Simulation summary

α-diplatinum silicide was studied in PBEsol, where its basal-plane ρλ equals 17.46 10⁻¹⁶ Ω m² and its ρλ along the c-axis equals 6.243 10⁻¹⁶ Ω m².

D022 titanium trialuminide [I4/mmm] (+1.6% [001] uniaxial strain, lateral dimensions fixed) was studied in PBEsol, where its basal-plane ρλ equals 14.03 10⁻¹⁶ Ω m², its ρλ along the c-axis equals 15.71 10⁻¹⁶ Ω m², its strain energy equals 2.715 meV/atom and its tension-positive uniaxial stress equals 3.582 GPa.

tetragonal Ti2VCN2 [I4mm] was studied in PBEsol, where its basal-plane ρλ equals 6.302 10⁻¹⁶ Ω m², its ρλ along the c-axis equals 18.16 10⁻¹⁶ Ω m², its Poisson's ratio (Hill) equals 0.222, its longitudinal sound velocity v_l (polycrystalline) equals 10.09 km s⁻¹, its v_t (polycrystal) equals 6.032 km s⁻¹ and its Θ_D (elastic) equals 949.0 K.

tetragonal Cu-Rh-Pt compound Cu2RhPt [I4/mmm] (using the Ru2RhPt cell parameters) was studied in PBEsol, where its basal-plane ρλ equals 6.043 10⁻¹⁶ Ω m² and its ρλ along the c-axis equals 7.855 10⁻¹⁶ Ω m².

Within LDA, fcc iridium (biaxially strained by +3% in the (001) plane, cell otherwise fixed) is found to have a basal-plane ρλ of 3.690 10⁻¹⁶ Ω m², a ρλ along the c-axis of 3.942 10⁻¹⁶ Ω m², a strain energy of 65.90 meV/atom and a mean in-plane stress (negative in compression) of 23.57 GPa.

Within PBEsol, TaNbC [P3m1] is found to have a basal-plane ρλ of 28.37 10⁻¹⁶ Ω m², a ρλ along the c-axis of 24.49 10⁻¹⁶ Ω m², a Poisson's ratio (Hill) of 0.284, a longitudinal sound velocity v_l (polycrystalline) of 6.066 km s⁻¹, a v_t (polycrystal) of 3.334 km s⁻¹ and a Θ_D (elastic) of 462.2 K.

AuCu3-type YPt3 (biaxially strained by +2% in the (001) plane, cell otherwise fixed) was studied in PBEsol, where its basal-plane ρλ equals 10.79 10⁻¹⁶ Ω m², its ρλ along the c-axis equals 10.75 10⁻¹⁶ Ω m², its strain energy equals 17.22 meV/atom and its mean in-plane stress (negative in compression) equals 7.711 GPa.

tetragonal Nb-Ir compound NbIr [P4/mmm] was studied in PBE, where its basal-plane ρλ equals 5.588 10⁻¹⁶ Ω m² and its ρλ along the c-axis equals 6.049 10⁻¹⁶ Ω m².

tetragonal Ta-Nb-Ru compound TaNbRu2 [P4/mmm] was studied in r2SCAN, where its basal-plane ρλ equals 8.254 10⁻¹⁶ Ω m² and its ρλ along the c-axis equals 8.307 10⁻¹⁶ Ω m².

Within r2SCAN, RhCu [P3m1] is found to have a basal-plane ρλ of 6.778 10⁻¹⁶ Ω m² and a ρλ along the c-axis of 8.969 10⁻¹⁶ Ω m².

Within PBE, hexagonal close-packed yttrium is found to have a basal-plane ρλ of 14.91 10⁻¹⁶ Ω m² and a ρλ along the c-axis of 6.390 10⁻¹⁶ Ω m².

Within r2SCAN, tetragonal Ta-Ru-Cu compound Ta2RuCu [I4/mmm] is found to have a basal-plane ρλ of 8.397 10⁻¹⁶ Ω m² and a ρλ along the c-axis of 8.495 10⁻¹⁶ Ω m².

gamma-titanium aluminide [P4/mmm] (at a pressure of 4 GPa) was studied in r2SCAN, where its basal-plane ρλ equals 8.306 10⁻¹⁶ Ω m² and its ρλ along the c-axis equals 10.44 10⁻¹⁶ Ω m².

rocksalt niobium carbide [Fm-3m] ((111)-plane biaxial strain: -0.8%) was studied in AM05, where its basal-plane ρλ equals 7.059 10⁻¹⁶ Ω m², its ρλ along the c-axis equals 7.231 10⁻¹⁶ Ω m², its strain energy equals 2.725 meV/atom and its mean in-plane stress (negative in compression) equals -4.871 GPa.

bcc vanadium (+1% [001] uniaxial strain) was studied in r2SCAN, where its basal-plane ρλ equals 3.499 10⁻¹⁶ Ω m², its ρλ along the c-axis equals 3.560 10⁻¹⁶ Ω m², its strain energy equals 0.577 meV/atom and its tension-positive uniaxial stress equals 1.501 GPa.

Ti2Mo2CN [I-4m2] was studied in r2SCAN, where its basal-plane ρλ equals 10.78 10⁻¹⁶ Ω m², its ρλ along the c-axis equals 11.85 10⁻¹⁶ Ω m², its Poisson's ratio (Hill) equals 0.318, its longitudinal sound velocity v_l (polycrystalline) equals 6.649 km s⁻¹, its v_t (polycrystal) equals 3.436 km s⁻¹ and its Θ_D (elastic) equals 491.6 K.